Calculated properties

gas-phase reaction SiH2(NHMe2) → SiH2 + HNMe2 | r2SCAN-D4//PBE0-D3(BJ) (remark: not checked against measurements) | bond dissociation enthalpy, ΔH_298 152.7 kJ/mol
gas-phase reaction SiCl2(C2H4) → SiCl2 + C2H4 | r2SCAN-D4//PBE0-D3(BJ) (remark: not checked against measurements) | bond dissociation enthalpy, ΔH_298 119.3 kJ/mol